Simulation summary

InTlSr2I6 (R3), V_Sr⁰ (site 2 of 2), 30 atoms per supercell, pure elements as reference | hybrid DFT (HSE06) | defect formation energy: 5.34 eV
Nb2WMo3 (Cmmm), neutral W vacancy, 36-atom cell, from the pure elements | PET-OMat-S (machine-learned potential) | defect formation energy: 4.27 eV
Na2KCsTe2 (P4mm), V_K⁰, 24 atoms per supercell, pure elements as reference | DFT (r2SCAN) | defect formation energy: 2.86 eV
ScTe3, neutral Sc vacancy in a sheet, 32-atom cell, Sc-rich | r²SCAN+SOC (remark: doubtful: it includes the strain energy of another functional's geometry) | defect formation energy: 4.45 eV
Al4Pd3PtCa2 (P-4m2), V_Pt⁰, 40 atoms per supercell, pure elements as reference | DFT (r2SCAN) | defect formation energy: 2.25 eV
ZnSrB2O5 (C2), H_i⁰, 27 atoms per supercell, pure elements as reference | DFT-LDA (remark: doubtful: it includes the strain energy of another functional's geometry) | defect formation energy: 2.22 eV
PdRhIr (P-3m1), Ir_Pd⁰, 54 atoms per supercell, pure elements as reference | DFT (r2SCAN) | defect formation energy: 0.40 eV
LuRbO2 (P63/mmc), V_O⁰, 32 atoms per supercell, pure elements as reference | MACE-MPA-0 (machine-learned potential) | defect formation energy: 6.51 eV
AlB4N5 (Imm2), V_Al⁰, 50 atoms per supercell, pure elements as reference | r²SCAN+rVV10 | defect formation energy: 6.08 eV
V4C2Si (Cmcm), neutral C vacancy, 42-atom cell, from the pure elements | DFT (r2SCAN) | defect formation energy: 1.85 eV
InPd6Sb (P4/mmm), V_Sb⁰, 32 atoms per supercell, pure elements as reference | hybrid DFT (HSE06) (remark: doubtful: it includes the strain energy of another functional's geometry) | defect formation energy: 3.95 eV
Cu2Pt5Nb (C2/m), Nb_Pt⁰ (next to 4 Nb and 8 Pt), 32 atoms per supercell, pure elements as reference | DFT (PBEsol) (remark: doubtful: it relaxed to a cell whose proportions differ from the given one's by over 8%) | defect formation energy: -0.33 eV
Al2In5P4Sb3 (Cm), V_In⁰ (site 1 of 5), 42 atoms per supercell, pure elements as reference | PET-MAD-S 1.6 (machine-learned potential) | defect formation energy: 1.95 eV
RuSr2LiO6 (Fm-3m), V_Sr⁰, 40 atoms per supercell, pure elements as reference | DFT (PBEsol) | defect formation energy: 7.91 eV
MgRh2PtB (P4/mmm), neutral Rh-on-Mg antisite, 30-atom cell, from the pure elements | optB88-vdW (remark: doubtful: it includes the strain energy of another functional's geometry) | defect formation energy: 3.01 eV
Bi2AgPd9 (P4/mmm), Pd_Bi⁰, 24 atoms per supercell, pure elements as reference | r²SCAN-L (remark: doubtful: it includes the strain energy of another functional's geometry) | defect formation energy: 0.85 eV